Simulation summary

formula & symmetry & case & method & result \\
\hline
brownmillerite-type Ca2Al2O5 & - & point defect Nb_Ca, substitution level 1/8 & PBEsol+DMFT & largest long-lived d-shell local moment in the paramagnetic state 2.769 Bohr magnetons; max. d-shell μ_inst 2.895 Bohr magnetons \\
Al1 Br2 Cl4 Ti1 & P-1 & - & GGA-PBEsol & cell volume per atom 22.4 Å³/atom \\